Calculated properties

compound  system  theory  remark  ⁷¹Ga NMR quadrupolar coupling parameter C_Q [MHz]
a-InGaZnO<sub>4</sub> at a low density of 5.53 g/cm³  Ga atom (bonded to 4 O; 2.29 Å from the defect) at an O vacancy (charge +2; the missing O was bonded to 2 In and 1 Ga; nearest metals In at 2.2 Å, Ga at 2.3 Å, In at 2.4 Å, In at 3.3 Å and Ga at 3.6 Å)  LAK on r²SCAN geometries  such values missed their lab check; a learned potential made the glass  24.0